DFT results

Within DFT-HSE06, BaIn₃Bi intermetallic (#107) is found to have a calculated electronic band gap of 0.00 eV.
Within r2SCAN+SOC, the (1 1 0) face of platinum palladium arsenide PtPd₈As₂ (#12) (7.7 Å film) is found to have a density of states within about 0.2 eV of the Fermi energy of 0.603 states/eV per atom.
Arsenic incorporated on the tellurium sublattice (next to 2 Cd and 2 Zn) in Cd1 Se1 Te2 Zn2 (#8) (1 in 12) was studied in r2SCAN+D4+SOC (remark: doubtful: it includes the strain energy of another functional's geometry), where its substitution energy E_sub equals 1.22 eV.
Within PET-OMat-S (machine-learned potential), the (0 0 1) face of neptunium arsenide NpAs (#225) (8.6 Å film) is found to have an E_surf of 0.78 J m⁻².